{"formula": "BaPt2In (11-20) surface", "sg": "P63/mmc", "case": "11.6 Å film", "xc": "DFT-HSE06", "computed band gap [eV]": 0.00}
{"formula": "Mo3S4Te2", "sg": "Cm", "xc": "DFT-HSE06", "computed band gap [eV]": 1.18}